## B1 tantalum monocarbide
PBEsol results
density of states N(E) averaged over approximately E$_{F}$ ± 0.2 eV: 0.308 states/eV per atom
avg. Fermi velocity v$_{F}$: 9.802 10⁵ m/s
Voigt–Reuss–Hill shear modulus: 225.7 GPa
E$_{Hill}$: 556.3 GPa
C11: 767.9 GPa
C12: 136.1 GPa
measured: shear modulus = 221 GPa, Young's modulus = 560 GPa, C11 = 550 GPa (B1, single crystal, neutron data), C12 = 150 GPa (B1, single crystal, neutron data)

## TaWS$_{2}$Se$_{2}$ in P$\bar{6}$m2
r²SCAN results
density of states N(E) averaged over approximately E$_{F}$ ± 0.2 eV: 0.419 states/eV per atom